Calculated properties

| formula | theory | remark | log₁₀ of the forward rate constant k_f (s⁻¹) at 200 °C | log₁₀ of the forward rate constant k_f (s⁻¹) at 300 °C | log₁₀ of the forward rate constant k_f (s⁻¹) at 400 °C | log10(k_rev/s⁻¹) at 300 °C, per site at unit coverages |
|---|---|---|---|---|---|---|
| the reaction OC(O)CCO* → CC(O)O* + CO* on Ir(100) | harmonic transition-state theory on optB88-vdW//rev-vdW-DF2 | the same calculation in rev-vdW-DF2 missed its lab check on barriers | 8.6 | 9.4 | 9.9 | 0.6 |